Calculated properties

Q: What does r2SCAN give for YSbO4 (space group P-1, triclinic)?
A: The Debye velocity vD is 3.67 km/s, the highest acoustic velocity v_max over all propagation directions is 7.25 km/s, the minimum sound velocity over all directions is 1.98 km/s, the acoustic impedance Z (polycrystal) is 38.9 MRayl and the Cahill's glass limit of the phonon thermal conductivity at 300 K is 1.13 W/m·K.

Q: What does r2SCAN+U give for Mg30FeVO32 (space group P4/mmm, tetragonal)?
A: The shear modulus of elasticity is 130 GPa and the Young's modulus E is 310 GPa.

Q: What does HSE06 give for CaBe2Se3 (space group Cc, monoclinic)?
A: The ΔEf is -1.16 eV atom⁻¹.

Task: estimate the r2SCAN result for pyrochlore Pt2In2O7.
Answer: net magnetization 0.00 Bohr magnetons per atom